First-principles data

(100) tetragonal Cd2HgS2Te surface in I-4m2, no. 119, slab thickness = 4.3 Å; vdW-DF3-opt1 (remark: doubtful: it includes the strain energy of another functional's geometry); surface energy 0.33 J/m²
PtAg in R-3m, (10-11) surface, 9.6 Å film; r2SCAN+rVV10 (remark: doubtful: it includes the strain energy of another functional's geometry); surface energy 1.70 J/m²
(100) orthorhombic BaSrCdPBi surface in Cmc21, no. 36, slab thickness = 6.9 Å; vdW-DF-cx (remark: doubtful: it includes the strain energy of another functional's geometry); surface energy 0.85 J/m²
(10-10) trigonal KFeMo2O8 surface in P-3m1, no. 164, slab thickness = 9.8 Å; PET-OMat-S (machine-learned potential); surface energy 1.90 J/m²
(11-20) rhombohedral La4AuAg2Ga surface in R-3m, no. 166, slab thickness = 7.9 Å; PET-OMat-S (machine-learned potential); surface energy 0.67 J/m²
(010) orthorhombic In2GaP2Sb surface in Imm2, no. 44, slab thickness = 18.8 Å; mBEEF (remark: doubtful: it includes the strain energy of another functional's geometry); surface energy 0.66 J/m²
Pd3PtGe2 in C2/c, (001) surface, 3.8 Å film; SevenNet-0 (machine-learned potential); surface energy 1.06 J/m²
(110) tetragonal MgY2Sc surface in P4/mmm, no. 123, slab thickness = 9.9 Å; GGA-PBEsol; surface energy 1.06 J/m²
(11-20) trigonal PbRuTeO6 surface in P312, no. 149, slab thickness = 5.3 Å; r2SCAN meta-GGA (remark: doubtful: it includes the strain energy of another functional's geometry); surface energy 0.63 J/m²
(110) tetragonal Nb5Pd4Au surface in P4/mmm, no. 123, slab thickness = 3.9 Å; HISS (remark: doubtful: it includes the strain energy of another functional's geometry); surface energy 2.19 J/m²
SrSbO2Cl in P21/m, (010) surface, 6.2 Å film; r2SCAN+rVV10; surface energy 0.60 J/m²
Ca3InN3 in Cmcm, (001) surface, 7.5 Å film; r2SCAN meta-GGA; surface energy 0.69 J/m²
Pt7Cu5 in C2/m, (010) surface, 8.1 Å film; HSE06 hybrid DFT (remark: doubtful: it includes the strain energy of another functional's geometry); surface energy 2.02 J/m²
(10-10) hexagonal ScNiSn surface in P-62m, no. 189, slab thickness = 6.2 Å; BEEF-vdW (remark: doubtful: it includes the strain energy of another functional's geometry); surface energy 1.41 J/m²
(010) orthorhombic V2Rh3 surface in Immm, no. 71, slab thickness = 3.6 Å; MACE-MPA-0 (machine-learned potential); surface energy 2.04 J/m²
(11-20) trigonal RbLi2AcBi2 surface in P-3m1, no. 164, slab thickness = 4.9 Å; BEEF-vdW (remark: doubtful: it includes the strain energy of another functional's geometry); surface energy 0.50 J/m²